At the DFT (PBEsol) level, Fr2KI3 [P-3m1] (P3m1 order with 17% unlike pairs) shows an energy relative to the P-3m1 order with 33% unlike pairs of 0.037 meV/atom.